rhombohedral CdHfO₃(112̄0) surface in R3c, thickness t = 11.0 Å by DFT (r2SCAN) -> surface energy 1.4 J/m²
rock salt AgCl(001) surface in Fm3̄m, thickness t = 10.9 Å by DFT (r2SCAN) (remark: doubtful: it includes the strain energy of another functional's geometry) -> surface energy 0.2 J/m²
rutile VO₂(100) surface in P4₂/mnm, thickness t = 4.6 Å by DFT (PBE) -> surface energy 0.6 J/m²
rhombohedral CdZn₄S₄Te(010) surface in R3m, thickness t = 8.0 Å by DFT (PBE) -> surface energy 0.2 J/m²
RuB2 in Pmmn, (100) surface, 5.7 Å film by PET-OMAD-S (machine-learned potential) -> surface energy 2.8 J/m²
RbTlSnF6 in P3m1, (11-20) surface, 9.3 Å film by PET-OMAD-S (machine-learned potential) -> surface energy 0.2 J/m²
hexagonal CoCu(112̄0) surface in P6̄m2, thickness t = 7.4 Å by DFT (PBE) (remark: doubtful: it includes the strain energy of another functional's geometry) -> surface energy 2.0 J/m²
HfZr2CN2 in Immm, (001) surface, 9.8 Å film by r²SCAN+rVV10 (remark: doubtful: it includes the strain energy of another functional's geometry) -> surface energy 2.8 J/m²
full-Heusler NbFe₂Al(110) surface in Fm3̄m, thickness t = 4.2 Å by DFT (PBEsol) (remark: doubtful: it includes the strain energy of another functional's geometry) -> surface energy 2.7 J/m²
BaMn2P2 in I4/mmm, (101) surface, 3.6 Å film by DFT (PBEsol) -> surface energy 1.4 J/m²
monoclinic ScVB₂(010) surface in P2₁/m, thickness t = 4.6 Å by DFT (PBEsol) -> surface energy 2.9 J/m²
orthorhombic TaNiB₂(001) surface in Pnma, thickness t = 4.1 Å by DFT (PBEsol) -> surface energy 3.3 J/m²
cubic SnS₂(001) surface in Fd3̄m, thickness t = 10.3 Å by LAK (remark: doubtful: it includes the strain energy of another functional's geometry) -> surface energy 0.4 J/m²
Heusler LiPd2Ga in Fm-3m, (110) surface, 10.5 Å film by PET-MAD-S 1.6 (machine-learned potential) -> surface energy 1.1 J/m²
L12 Fe₃Ga(111) surface, thickness t = 8.3 Å by DFT (PBE) (remark: doubtful: it includes the strain energy of another functional's geometry) -> surface energy 2.0 J/m²
trigonal PdNiBiSb(112̄0) surface in P3m1, thickness t = 6.2 Å by DFT (PBE) -> surface energy 0.8 J/m²
pyrite-type OsS2 in Pa-3, (001) surface, 5.7 Å film by DFT (PBE) -> surface energy 1.3 J/m²
FeB-type TiSi(010) surface, thickness t = 9.1 Å by WC (remark: doubtful: it includes the strain energy of another functional's geometry) -> surface energy 2.2 J/m²
TiTaAl4 in Amm2, (010) surface, 3.9 Å film by SevenNet-l3i5 (machine-learned potential) -> surface energy 1.6 J/m²
orthorhombic HfMoAs₂(010) surface in Imm2, thickness t = 5.3 Å by DFT (PBEsol) -> surface energy 2.2 J/m²
orthorhombic HfTa₂ZrNbC₅(010) surface in Imm2, thickness t = 9.0 Å by MACE-MPA-0 (machine-learned potential) -> surface energy 1.9 J/m²
orthorhombic NbW₂Mo₃(010) surface in Amm2, thickness t = 4.5 Å by DFT (PBEsol) (remark: doubtful: it includes the strain energy of another functional's geometry) -> surface energy 3.2 J/m²
rhombohedral InGaNAs(112̄0) surface in R3m, thickness t = 5.6 Å by DFT (PBE) -> surface energy 0.1 J/m²
tetragonal Zr₂Si(101) surface in I4/mcm, thickness t = 10.3 Å by vdW-DF-cx (remark: doubtful: it includes the strain energy of another functional's geometry) -> surface energy 2.4 J/m²